Within r²SCAN, AgMnPO5 (space group P-1) is found to have an enthalpy of formation of -1.8 eV atom⁻¹.
Within MS0, Cr2Au5Si (space group Pbam) (remark: not the ground state; doubtful: it includes the strain energy of another functional's geometry) is found to have an enthalpy of formation of 0.0 eV atom⁻¹.
Within PET-OMat-S (machine-learned potential), Cr5Ga2C3 (space group R-3m) is found to have an enthalpy of formation of -0.1 eV atom⁻¹.
Mn6SSeTe4 (space group P3m1) was studied in r²SCAN, where its enthalpy of formation equals -0.7 eV atom⁻¹.